Simulation summary

* half-Heusler TaIrGe: PBEsol heat of formation -0.6 eV atom⁻¹
* orthorhombic Mn₃Ir₂Pt₁₀Ga (Pmm2, No. 25), far configuration: LDA (remark: doubtful: it includes the strain energy of another functional's geometry) binding energy Eb of the defect pair (negative for attraction) 0.115 eV